{"formula": "Cs₃RbTe", "sg": "Pm3̄m", "xc": "GGA-PBE", "D_calc [g/cm3]": 2.35, "decomposition energy ΔEd (compound minus competing phases) [meV/atom]": 78, "atomisation energy per atom [eV atom⁻¹]": 1.62, "DOS at the Fermi level [per eV per atom]": 0.23}
{"formula": "MgSbO2Cl", "sg": "P21/c", "case": "no spin", "xc": "r²SCAN", "D_calc [g/cm3]": 4.16, "atomisation energy per atom [eV atom⁻¹]": 4.21}
{"formula": "SrAlTaO5", "sg": "C2/c", "xc": "r²SCAN", "D_calc [g/cm3]": 5.87, "decomposition energy ΔEd (compound minus competing phases) [meV/atom]": 9, "atomisation energy per atom [eV atom⁻¹]": 6.76}
{"formula": "iridium hexafluoride", "sg": "R3̄", "xc": "r²SCAN", "D_calc [g/cm3]": 5.04, "decomposition energy ΔEd (compound minus competing phases) [meV/atom]": -492, "atomisation energy per atom [eV atom⁻¹]": 3.41, "measured": "IrF6 (phase not stated): density 4.8 g/cm³"}
{"formula": "Li5Sn", "sg": "Cmmm", "xc": "r²SCAN", "D_calc [g/cm3]": 2.31, "atomisation energy per atom [eV atom⁻¹]": 2.15}
{"formula": "CoSO₃·H₂O", "sg": "P2₁/c", "xc": "r²SCAN+rVV10", "D_calc [g/cm3]": 3.25, "decomposition energy ΔEd (compound minus competing phases) [meV/atom]": 104, "atomisation energy per atom [eV atom⁻¹]": 4.19}
{"formula": "MnN₃U₂", "sg": "Immm", "xc": "r²SCAN", "D_calc [g/cm3]": 12.26, "decomposition energy ΔEd (compound minus competing phases) [meV/atom]": 2, "atomisation energy per atom [eV atom⁻¹]": 6.14, "DOS at the Fermi level [per eV per atom]": 0.53, "measured": "density 12.587 g/cm³ (from lattice constants)"}
{"formula": "Bi₂Dy", "sg": "Cmce", "xc": "r²SCAN", "D_calc [g/cm3]": 10.62, "decomposition energy ΔEd (compound minus competing phases) [meV/atom]": 96, "DOS at the Fermi level [per eV per atom]": 0.32}
{"formula": "BrClHg", "sg": "Cmc2₁", "xc": "r²SCAN+D4", "D_calc [g/cm3]": 5.70, "decomposition energy ΔEd (compound minus competing phases) [meV/atom]": 5, "measured": "BrClHg (phase not stated): density 5.72 g/cm³"}
{"formula": "α′H-dicalcium silicate", "xc": "r²SCAN", "D_calc [g/cm3]": 3.21, "decomposition energy ΔEd (compound minus competing phases) [meV/atom]": 35, "atomisation energy per atom [eV atom⁻¹]": 6.18, "measured": "density 2.97 g/cm³ (γ (shannonite))"}
{"formula": "HfZrTi4", "sg": "P6/mmm", "xc": "r²SCAN", "D_calc [g/cm3]": 6.68, "decomposition energy ΔEd (compound minus competing phases) [meV/atom]": 35, "atomisation energy per atom [eV atom⁻¹]": 5.11, "DOS at the Fermi level [per eV per atom]": 0.65}
{"formula": "AsLaNi", "sg": "P6₃/mmc", "xc": "r²SCAN", "D_calc [g/cm3]": 7.34, "decomposition energy ΔEd (compound minus competing phases) [meV/atom]": 47, "atomisation energy per atom [eV atom⁻¹]": 5.00, "DOS at the Fermi level [per eV per atom]": 0.31}
{"formula": "Ca₅Ir₃O₁₂", "sg": "P6̄2m", "xc": "r²SCAN+rVV10", "D_calc [g/cm3]": 6.65, "decomposition energy ΔEd (compound minus competing phases) [meV/atom]": -29, "atomisation energy per atom [eV atom⁻¹]": 5.61}
{"formula": "NiAs-type chromium antimonide", "xc": "r²SCAN", "D_calc [g/cm3]": 6.91, "decomposition energy ΔEd (compound minus competing phases) [meV/atom]": -86, "atomisation energy per atom [eV atom⁻¹]": 3.16, "DOS at the Fermi level [per eV per atom]": 0.41, "measured": "density 7.11 g/cm³"}
{"formula": "CaLaCrO4", "sg": "Aem2", "xc": "GGA-PBE", "D_calc [g/cm3]": 5.42, "decomposition energy ΔEd (compound minus competing phases) [meV/atom]": 29, "atomisation energy per atom [eV atom⁻¹]": 6.05}
{"formula": "F₃O₃PTe", "sg": "Cc", "xc": "r²SCAN", "D_calc [g/cm3]": 3.51, "decomposition energy ΔEd (compound minus competing phases) [meV/atom]": 2, "atomisation energy per atom [eV atom⁻¹]": 4.24}